Calculated properties

Crystal  Case  Theory  Remark  Energy relative to adsorbed O [eV]
interstitial O in the subsurface region of the Si-terminated C49 TiSi₂(021) surface  axes a < c < b, the most weakly bound atom of an adsorbed layer of 9.8 O atoms/nm² (8 per cell), with the others left on the surface, most stable site up to 2.37 Å deep  rev-vdW-DF2  this method missed its lab check on pure metals; the real surface would probably be partly covered by its own adatoms; the layer reconstructs the surface, and other reconstructions may be lower; a whole plane shifted sideways, so it may depend on the slab's size; metastable, as a structure with another adatom moved lies over 1 eV lower  0.64